Task: estimate the PBE result for a (010)-oriented ordered Hf0.5Ti0.5Si surface [P21/m] (9.3 Å thick film).
Answer: density of states within about 0.2 eV of the Fermi energy 0.486 states/eV per atom

Task: estimate the r2SCAN result for a (100)-oriented θ-Al2Cu surface (6.0 Å thick film).
Answer: surface energy 1.41 J/m²

Q: What does GFN1-xTB (tight binding) give for 3C-germanium carbide?
A: The polycrystalline longitudinal sound velocity is 7.323 km/s, the v_t (polycrystal) is 4.379 km/s and the elastic Debye temperature θ_D is 623.0 K.

Task: estimate the PBEsol result for ordered PdSe0.5S1.5 [Pc].
Answer: density of states within about 0.4 eV of the Fermi energy 0.154 states/eV per atom